| crystal | symmetry | theory | atomic volume [Å³/atom] |
|---|---|---|---|
| Cd4Mg2S4TeSe | Cm, no. 8 | DFT-PBEsol | 26.1 |
| MnLiNaBr2Cl2 | Pm, no. 6 | DFT-PBEsol | 23.4 |
| Sr2Ba2P2O | I4/mmm, no. 139 | DFT-r2SCAN | 28.5 |
| Ag4TeSe2S3 | C2/m | WC | 19.5 |
| Cs2BaZn2S4 | C2/m | DFT-PBEsol | 29.0 |
| GaIn3Ti2Ca | Fmm2, no. 42 | PET-OMat-S (machine-learned potential) | 21.4 |
| NiMgO3 | R-3, no. 148 | r2SCAN+rVV10 | 9.2 |
| ZnCaSrS3 | Cmcm, no. 63 | DFT-PBEsol | 22.5 |
| Ag4ScY | P-1, no. 2 | PET-OMat-S (machine-learned potential) | 20.4 |
| Ag3Cs3P2 | R-3m, no. 166 | DFT-PBEsol | 30.3 |
| K2NaZnF6 | Fm-3m | DFT-PBEsol | 14.3 |
| SbInSeTe2 | R3m, no. 160 | DFT (LDA) | 28.0 |
| ordered Zr0.5Ti0.5Ni2Si6 | C2/m, no. 12 | DFT-r2SCAN | 14.4 |
| TiRb2Cl4Br2 | I4/mmm, no. 139 | DFT-PBEsol | 28.6 |
| Zn3Pt3ScZr2 | Amm2, no. 38 | r2SCAN+D3(BJ)-ATM | 17.2 |
| ScKSe2 | P-3m1, no. 164 | DFT-r2SCAN | 26.4 |